Calculated properties

formula  space group  method  formation energy per atom [eV/atom]
Ca3Ir2Si4  C2/m, #12  DFT (r2SCAN)  -0.77
LiIrGe  P4/nmm  DFT (r2SCAN)  -0.51